First-principles data

Mn₄Mg₃₅GeO₄₀ [Cm] / r2SCAN+U / minimum directional electron effective mass 7.18 m0 / interband spacing to the next-higher band at the electron band edge 0.14 eV / smallest splitting between the lowest and next conduction bands near the conduction band minimum 0.04 eV / splitting between the spin-up and spin-down conduction band minima 0.00 eV / smallest principal effective mass of holes 24.97 m0 / splitting between the top two valence bands at the VBM 0.54 eV